Calculations on EtOH adsorbed on AlN(10-10), with one OH on each top Al and one H on each top N (coverage 1.08 per nm², intact) with ωB97M-V//r²SCAN+rVV10 (remark: not checked against measurements; the surface is metastable, as it has a lower form) yield an adsorption energy E_ads (negative = exothermic) of -0.69 eV.
Calculations on an O vacancy near the SiO₂/4H-SiC interface on the polar basal-plane faces (3.5 Å into the amorphous SiO2 from interface 1, the Si face, (0001), of 4H-SiC against SiO2, total charge 0, reaction: Si-Si + a free H atom → Si• + H-Si, or a bridge of H) with RPBE (remark: one path at one site in one model; the start is hardly a minimum; the reactants have a lower arrangement; not checked against measurements) yield an E_TS − E_IS of 0.01 eV.
With PBE0-D3(BJ)/SMD//B3LYP-D4, we obtain for aqueous-phase scission of the gallium–arsenic bond in Ga(OH)₂(H₂O)-AsH₂ (a molecular model for GaAs) by HCl (3 additional explicit water molecules, 1 M preassociated etchant, incoming ligand binds to the metal first) (remark: this method missed its lab check; in ωB97M-V/SMD it lies below a neighboring minimum, so is no barrier from that side; includes the metal's uptake of water; the metal may hold too few waters) a G_rel of the 3rd TS (Ga-As bond-breaking step, T = 25 °C, zero at isolated reactants) of -13.3 kJ/mol.
With PBEsol on rescaled r²SCAN geometries, we obtain for an excess sulfur atom in a-Ti₃₅Si₂₂N₄₃ (in one cell, at the highest saddle of the easiest endless path, with nearby atoms Ti 2.29, Ti 2.30, Si 2.39, Ti 2.46, Si 2.59 Å away, without zero-point energy) (remark: not checked against measurements; for H in metallic glasses such barriers are mostly above the measured ones; a learned potential made the glass) a permeation activation energy E_P per atom relative to S₂ gas in its triplet state of 0.51 eV.
Calculations on vacancy-mediated migration of nickel in palladium silicide (P6̄2m) (Pd sublattice, paired with V_Pd, rich limits at the elemental references or the onset of spontaneous vacancy formation, other compounds not considered) with optB86b-vdW on r²SCAN geometries (remark: the same calculation in r2SCAN missed its lab check; diffusion in real samples may be far faster) yield an activation energy for diffusion including vacancy formation in the palladium-rich limit of 2.78 eV and an activation energy for diffusion including vacancy formation in the silicon-rich limit of 1.77 eV.
With hybrid DFT (HSE06), we obtain for erbium at the silicon position in zircon-type hafnium silicate (remark: this charge state isn't settled) a shortest Er–O separation, defect charge 0 of 2.01 angstrom, a displacement of Er from the lattice site in charge state 0 of 0.53 angstrom, a shortest Er–O separation, defect charge -1 of 1.99 angstrom and a displacement of Er from the lattice site in charge state -1 of 0.00 angstrom.
With DFT (PBEsol), we obtain for equiatomic iron-cobalt (Pm3̄m) (fully relaxed (110)[001] shear deformation) a change in volume when sheared to 1.4% strain of 0.0 %, a change in volume when sheared to 3.5% strain of 0.1 %, a change in volume when sheared to 7% strain of 0.4 %, a change in volume when sheared to 10.5% strain of 0.8 %, a change in volume when sheared to 14% strain of 1.4 % and a change in volume when sheared to 17.5% strain of 2.1 %.
Calculations on diffusion of Mo along the Ru(0001)–TiN(111) coincidence boundary, TiN being Ti-terminated (lattices matched 16:13 by surface cells, in-plane rotation 13.9°, TiN lattice strained to fit by 0.3% and 0.3%) with DFT (PBEsol) (remark: the same calculation in r2SCAN missed its lab check; an idealized interface) yield an energy change on segregation from the lowest-energy site in bulk Ru (negative if energetically favourable) of -0.10 eV.